Simulation summary

reaction Si(CH3)2(N(CH3)2)* → Si(CH3)(N(CH3)2)* + CH3* on Mo(110); optB88-vdW//rev-vdW-DF2 (remark: not checked against measurements); energy change of the surface reaction, each species adsorbed on its own: -0.31 eV
TiI4/(2×2)-O/Ru(0001) with a quarter monolayer of hcp-site O, molecular adsorption, coverage 0.99 nm⁻²; r2SCAN+rVV10 (remark: partly dissociated, with a bond stretched by over 18%; at best metastable, as a reacted form is lower in r2SCAN+rVV10; a bond of the surface opens); shortest bond length between an Ti atom of the adsorbate and an Ru atom of the surface: 2.94 Å; shortest bond length between an I atom of the adsorbate and an Ru atom of the surface: 2.70 Å; shortest bond length between an Ti atom of the adsorbate and an O atom of the surface: 1.77 Å; largest change in I–Ti bond distance upon adsorption: 0.549 Å
4H-SiC [#186], Nb_Si, at a cubic (k) Si lattice site, total spin moment 0 μB in the +1 charge state and 1 μB in the 0 charge state; HISS (remark: such values missed their lab check); Franck–Condon shift dFC in charge state +1, from the geometry of charge state 0: 0.40 eV; Huang–Rhys factor in charge state +1, starting from the geometry of charge state 0: 6.8; energy of the effective phonon mode at charge +1, 1D configuration coordinate for the +1/0 transition: 52 meV; Franck–Condon shift dFC in charge state 0, from the geometry of charge state +1: 0.38 eV; Huang–Rhys factor in charge state 0, starting from the geometry of charge state +1: 6.7; energy of the effective phonon mode at charge 0, 1D configuration coordinate for the +1/0 transition: 49 meV
gaseous RhOI⁺, quartet, cation of: iodooxorhodium; ωB97X-D3(BJ) (remark: a ground state's spin is unsure); internuclear separation R(Rh–O): 1.654 Å; internuclear separation R(Rh–I): 2.487 Å; θ_I-Rh-O: 102 deg
glassy SiO2, reaction Si-O + H2 → Si-H + H-O of one molecule with one Si-O bond, local geometry of one site selected for a low transition state: Si–O 1.65 Å, Si–O–Si 157°, 4 O nearest neighbours at the attacked Si, 2 Si at the leaving O; r2SCAN+rVV10 (remark: a learned potential made the glass); ZPE correction to the energy of the reactant complex (relative to the isolated molecule and pristine glass): 0.09 eV; zero-point vibrational energy (ZPVE) correction to the saddle-point energy relative to the free molecule and the gas-free glass: 0.12 eV; ΔZPE of reaction (vs. free molecule + bare glass): 0.27 eV
gas-phase reaction NbBr5 → NbBr4 + Br; r2SCAN+rVV10//PBE0-D3(BJ) (remark: not checked against measurements); ΔH_rxn at 298 K: 236.6 kJ/mol
2H-MoSe2 [#194], Sn_Se, each chemical potential set to the energy per atom of the pure element; rev-vdW-DF2 with HSE06 band edges (remark: not checked against measurements); formation energy with the Fermi level at midgap: 2.59 eV; lowest-formation-energy charge state at midgap: -1 e
chlorinated monoclinic HfO2(-111), with 9.2 Cl per nm², reaction Hf* + 4 Cl* + 3 H(Me2amd)(g) → Hf vacancy + HfCl(Me2amd)3(g) + 3 HCl(g) (Me2amd = N,N'-dimethylacetamidinate) at a top Hf atom (originally bonded to 4 O and 3 Cl), 1.31 nm² cell; rev-vdW-DF2//r2SCAN+rVV10 (remark: r2SCAN+rVV10 missed its lab check on which materials etch; includes the strain of a crowded layer; may include a rearrangement of the surface); ΔE_rxn per atom removed (overall reaction): 1.28 eV
amorphous ternary oxide containing indium and gallium in a mole ratio of 3 to 1, O atom (bonded to 1 In and 2 Ga; 3.42 Å from the defect) at an O vacancy (charge +2; the missing O was bonded to 2 In and 1 Ga; nearest metals In at 2.4 Å, In at 2.5 Å, Ga at 3.0 Å, In at 3.2 Å and Ga at 3.4 Å); DFT (r2SCAN) (remark: such values missed their lab check; a learned potential made the glass; the sign means little, as η is near 1); ¹⁷O quadrupole coupling C_Q (eQV_zz/h): 5.25 MHz; electric-field-gradient (EFG) asymmetry η: 0.93
amorphous InGaZnO4 of low density (5.53 g/cm³), In atom (neighbours O at 2.07, 2.12, 2.18 and 2.34 Å; nearest metal Ga at 3.28 Å; 2.12 Å from the defect) with the most spin in its sphere at an O vacancy holding one H (charge 0; as H on metal; the missing O was bonded to 4 In; nearest metals In at 2.1 Å, In at 2.2 Å, In at 2.6 Å, In at 2.7 Å and Ga at 3.6 Å); LAK on r2SCAN geometries (remark: a learned potential made the glass; this form is never the stable one in HSE06); local s spin magnetization inside the PAW sphere: 0.095 electrons; p-electron spin moment of the atom within its PAW sphere: 0.090 electrons; d-projected spin population within the atomic PAW sphere: 0.005 electrons
bare Si(100), with buckled dimers (p(2×2)) versus amorphous Si3N4 with 4.3 NH2 and 4.3 NH per nm², initial uptake of Ge2H6 with no inhibitor, precursor at 10 Pa; transition-state theory on r2SCAN+rVV10 (no better than guessing on published processes) (remark: this method missed its lab check on sticking probabilities; first steps on ideal surfaces, not a film's selectivity; one patch of a glass that a learned potential made; the limits are for a further step that takes 1 s or no time; the slab has a lower form; this approach missed its lab check on selectivity); lower limit on log10 of the uptake rate on the bare Si surface normalized to that on Si3N4 at 400 °C: 5.9; lower limit on log10 of the uptake rate on the bare Si surface normalized to that on Si3N4 at 500 °C: 5.3; lower limit on log10 of the uptake rate on the bare Si surface normalized to that on Si3N4 at 600 °C: 3.8; upper limit of the log10 uptake rate ratio, bare Si vs. Si3N4, at 400 °C: 11.7; upper limit of the log10 uptake rate ratio, bare Si vs. Si3N4, at 500 °C: 10.4; upper limit of the log10 uptake rate ratio, bare Si vs. Si3N4, at 600 °C: 9.6
gas-phase dissociation HfMeCl3 → HfMeCl2 + Cl; r2SCAN-D4//ωB97X-D3(BJ) (remark: not checked against measurements); bond cleavage energy at 0 K: 5.43 eV
amorphous ternary oxide containing indium and zinc in a mole ratio of 1 to 2, O atom (bonded to 1 In and 3 Zn; 2.81 Å from the defect) at an O vacancy holding one H (charge +1; as H on metal; the missing O was bonded to 2 In and 2 Zn; nearest metals Zn at 2.0 Å, Zn at 2.1 Å, In at 2.1 Å, In at 2.4 Å and Zn at 3.4 Å); LAK on r2SCAN geometries (remark: such values missed their lab check; a learned potential made the glass); ¹⁷O quadrupole coupling C_Q (eQV_zz/h): -2.33 MHz
H-terminated Si(001)-(2×1) except at the reaction site, reaction GeH3CH3(g) → GeH2CH3* + H* (dissociative adsorption) at the two atoms of one dimer (bare Si and bare Si), periodic surface cell, 2.36 nm²; rev-vdW-DF2//r2SCAN+rVV10 (remark: not checked against measurements); reactant adsorption energy (negative if bound): -0.48 eV; reaction energy relative to the separated reactants: -2.36 eV
the gas-phase dissociative electron attachment e⁻ + SbO → Sb⁻ + O; r2SCAN-D4//ωB97X-D3(BJ) (remark: not checked against measurements); 0 K thermochemical threshold energy: 3.17 eV
I41/amd TiO2 (anatase) as a freestanding (112) slab 6 cation layers thick, 29 Å² surface cell, 1 H2O added to each of the top and bottom faces; r2SCAN+rVV10 (remark: not checked against measurements); average cation Bader charge in cation layer 1 from the surface (averaged over both surfaces): 2.28 e; average cation Bader charge in cation layer 2 from the surface (averaged over both surfaces): 2.36 e; average cation Bader charge in cation layer 3 from the surface (averaged over both surfaces): 2.36 e
gaseous Fe(CO)3(OH2), name: aquatricarbonyliron; r2SCAN-D4//ωB97X-D3(BJ) (remark: not checked against measurements); vertical ionization energy: 7.68 eV; electron affinity at the fixed neutral geometry: 0.60 eV
diffusion of the Al self-interstitial along the Σ5 (310)[001] symmetric tilt grain boundary in θ-CuAl2; RPBE (remark: not checked against measurements; may depend on the cell's width); [001] migration barrier: 0.87 eV; [1-30] migration barrier: 1.14 eV
sublimation 1/2 Ga2(tBu)4(C2H6NO)2(s) → GaC10H24NO(g) (C2H6NO has SMILES CN(C)[O-]), P-1 molecular crystal with 2 formula units in the primitive unit cell; PBE0-D4//rev-vdW-DF2 (remark: the same calculation in rev-vdW-DF2 missed its lab check on differences between like compounds); static energy of sublimation ΔE_sub, phonons and molecular vibrations excluded: 134.7 kJ/mol; approximate solid-to-gas enthalpy change at 298 K (static energy change − 2RT): 129.7 kJ/mol
Hf⁺ + F⁻ ion-pair channel in gas-phase electron–HfF collisions; r2SCAN-D4//ωB97X-D3(BJ) (remark: not checked against measurements; includes a large, rough spin-orbit shift; an atom's spin-orbit lowering may be too small); 0 K thermochemical threshold energy: 10.16 eV
SiH2Cl adsorbed on Si-terminated tetragonal MoSi2(112) precovered with 4.0 N(CH3)2 per nm², 1.24 nm² cell; rev-vdW-DF2; shortest silicon-silicon bond from adsorbate to surface: 2.37 Å; longest Si-H bond length in the adsorbate: 1.50 Å; silicon–chlorine bond length in the adsorbate: 2.12 Å
α-Al2O3, Cu_i-N_O pair, minimum-energy configuration at every charge state; DFT (r2SCAN) (remark: the supercell may bias an open shell's anisotropy; not checked against measurements); P_min (q = +1, EF at VBM), lowest principal value of the elastic dipole tensor Pij (P > 0 for expansion): 9.5 eV; middle of the three eigenvalues of the elastic dipole P, charge state q = +1, Fermi level pinned at the VBM, P > 0 for expansion: 14.1 eV; most positive principal value of the elastic dipole tensor for charge state +1, Fermi level pinned at the VBM (positive for an expansive defect): 33.0 eV
Ce-for-Hf substitution at the (100)-plane 180° ferroelectric domain wall in o-phase (Pca2_1) HfO2, tetragonal mode in phase across the wall, in-register polar layers, 0 charge state, defect position (0, 0, 0) in nonpolar parent cell units, one defect every 51 Å² of wall, non-crossing wall motion (O within its cation tetrahedron); PBEsol on r2SCAN+rVV10 geometries (remark: not checked against measurements; the fixed cell favours places midway through a step; depends on the cell's width); domain-wall step barrier through the defect, easier direction: 0.079 eV; harder-direction activation barrier for a domain-wall step across the defect: 0.081 eV; overall DW propagation barrier across the defect site (easier direction): 0.418 eV; overall migration barrier of the domain wall past the defect in the harder direction: 0.422 eV
polar orthorhombic Hf0.5Zr0.5O2 with both Sn substitution (6.25% of cation sites) and uncompensated O-site vacancies (1.56% of O sites), 0 GPa, one Hf15Zr15Sn2O63 quasirandom supercell, spatially uniform +P to −P switching, tetragonal pathway; DFT-PBEsol (remark: not checked against measurements); ΔEsw (switching barrier): 54.6 meV per formula unit; ΔE between final and initial polarization states, E_final − E_initial, with dopants kept on their original sites: 28.5 meV per formula unit; Ps along c (ΔP/2): 49.0 μC/cm²